DFT results

At the r2SCAN+rVV10 level, the short-circuited W(110)/Pca2_1-HfO₂(001)/W(110) heterostructure (8 cation planes thick, bcc W strained to fit the film, abrupt single-domain model, polarization counted from cubic fluorite, with 1/2 O added for each outermost cation at its top interface, polarized away from the top interface, at the interface that the polarization points away from) (remark: not checked against measurements) shows an areal number density of film O to electrode W contacts of 25.5 per nm², a shortest distance from a film oxygen atom to an electrode tungsten atom of 1.98 Å, an avg. contact length, film O to electrode W of 2.15 Å, an areal number density of film Hf to electrode W contacts of 25.5 per nm², a shortest distance from a film hafnium atom to an electrode tungsten atom of 2.98 Å and an avg. contact length, film Hf to electrode W of 3.56 Å. At the ωB97M-V/SMD//B3LYP-D4 with no outer waters level, the [Pb(C₂H₃N₃)₂(H₂O)₃]²⁺ complex in water (roughly square pyramidal, singlet, ligand bound by 2 ring N, protonated at ring N ×2; ligand, in any protonation state: 1,2,4-triazole) shows a lowest Wiberg bond order from Pb to the ligand's ring N of 0.30, a highest Wiberg bond order from Pb to the ligand's ring N of 0.35, a smallest WBI between Pb and a coordinated water molecule of 0.16 and a WBI_max(Pb–OH₂) of 0.23. At the HSE06 ΔSCF level, a C atom (bonded to 1 H at 1.09 Å, 1 C at 1.68 Å and 2 Si at 1.86 Å; 0.5 Å from the defect's centre; 0.1 Å into the amorphous SiO2 from the interface at the Si face (0001) of 4H-SiC) at a C dangling bond (backed by three Si, a C adatom over a second-layer C) with added H (charge +2; 0.5 Å into the amorphous SiO2 from the interface at the Si face (0001) of 4H-SiC) in a stack of 4H-SiC/SiO₂ heterostructure formed on the polar faces (model no. 2) (remark: atoms' shifts narrowly missed their lab check; one small model of the interface; the defect has rebonded away from its first site; includes this model's interface dipole) shows a C 1s XPS peak shift toward higher binding energy relative to the mean line inside defect-free 4H-SiC of 2.80 eV. According to ωB97X-D3(BJ), the transition state of the gas-phase oxidative addition Rh(Me-amd)(CO)2 + H2O → RhH(Me-amd)(OH)(CO)2 (singlet path; Me-amd: N,N'-dimethylacetamidinate) has a magnitude of the imaginary vibrational frequency of 1223 1/cm and a net charge of the first reactant fragment from Hirshfeld population analysis of 0.19 e.